First-principles data

reduced-density amorphous InGaZnO4 (ρ = 4.75 g cm⁻³), Ga atom (bonded to 4 O; 2.74 Å from the defect) at an O vacancy (charge +2; the missing O was bonded to 2 In and 1 Ga; nearest metals In at 1.9 Å, In at 2.5 Å, Ga at 2.7 Å, Ga at 3.4 Å and In at 3.8 Å)
functional: LAK on r2SCAN geometries
remark: such values missed their lab check; a learned potential made the glass
⁷¹Ga QCC (C_Q): -24.2 MHz